{"formula": "Ru(0001) (clean surface)", "case": "reaction Ru(PhEt)(Et-chd) → Ru(PhEt)* + Et-chd* (Ru(PhEt)(Et-chd) = (1-ethyl-1,4-cyclohexadiene)(ethylbenzene)ruthenium) at a full inhibitor layer of trimethoxy(propyl)silane (bound by Si(nPr)(OMe)3 → SiC6H15O3* + ½ H2; 1.9 per nm²), less one molecule per cell,, in-plane cell area 1.57 nm², pressure of the gas 10 Pa", "xc": "transition-state theory on optB88-vdW//r2SCAN+rVV10", "remark": "not checked against measurements; an upper limit; with estimated vibrations", "lg of the reactive collision probability at the surface at 250 °C": 0.0}
{"formula": "bare WC(0001), ending in W", "case": "reaction HfCl4 → HfCl3* + Cl*, in-plane cell area 0.88 nm², pressure of the gas 10 Pa", "xc": "transition-state theory on optB88-vdW//r2SCAN+rVV10", "remark": "r2SCAN+rVV10 missed its lab check on sticking probabilities; a higher saddle may lie on the way; a lower, reacted state exists; an upper limit; no saddle was found", "lg of the reactive collision probability at the surface at 250 °C": 0.0}